Compound  Symmetry  System  Functional  Remark  Local p-channel spin population (PAW-sphere projection) [electrons]
HfO2  Pca21  interstitial O next to interstitial O, charge +1, spin 1/2, about C1 symmetry, nucleus: O with 3 Hf at 2.04 to 2.18 Å, 2.44 Å from the atom with the most spin  hybrid DFT (HSE06)  this charge is never the stable one; the electron may be partly the host's own  0.045
baddeleyite (zirconium oxide)  -  Tc on the Zr site, charge +1, spin 1, about C1 symmetry, nucleus: O with 1 Tc at 1.97 Å and 2 Zr at 2.13 to 2.17 Å, 1.97 Å from the atom with the most spin  hybrid DFT (HSE06)  -  0.071
alpha-Al2O3  R-3c  N on O's site next to Zn on Al's site, charge -1, spin 1/2, about C1 symmetry, nucleus: N with 3 Al at 1.86 to 1.94 Å and 1 Zn at 2.20 Å, part of the defect and with the most spin  hybrid DFT (HSE06)  -  0.513
wurtzite gallium(III) nitride  P6$_{3}$mc  Ca on the Ga site, charge +1, spin 1, about Cs symmetry, nucleus: N with 4 Ga at 1.93 to 1.96 Å, 2.91 Å from the atom with the most spin, mean of 2 alike  hybrid DFT (HSE06)  -  0.050